Computed values

F-43m ZnTe(111)B on R-3m La2GeI2(0001)
functional: r²SCAN+rVV10
interfacial work of separation: 0.241 J/m²
shortest nearest-neighbour distance across the interface: 2.77 Å
interface dipole potential step ΔV: 1.02 eV